Calculated properties

r2SCAN meta-GGA predicts that Pd2AuAl2 (P4/mbm, no. 127) has a position of the reflectivity dip of 560 nm and a minimum reflectance of the dip of 41 %. r2SCAN+rVV10 gives C16H8Br2N2 (Cc, no. 9) an electron m* at 9° relative to [10−1] of 13 m_0 and a m_e* along b of 18 m_0. r2SCAN meta-GGA gives Mg3Pt12Al (P4/mmm, no. 123) a worst-axis ρ_0λ of 11.7 ×10⁻¹⁶ Ω m². r2SCAN + SOC predicts that V2Fe21B6 (Fm-3m, no. 225) has an orbital moment of V for a-axis magnetisation of -0.032 Bohr magnetons.